Calculated properties

- amorphous InGaZnO4 quenched at 3 K/ps, O atom (bonded to 3 Ga at 1.83 to 1.84 Å), defect-free, quenched sample 4: r²SCAN (remark: such values missed their lab check; a learned potential made the glass) ¹⁷O quadrupolar coupling constant C_Q 5.16 MHz, electric-field-gradient (EFG) asymmetry η 0.35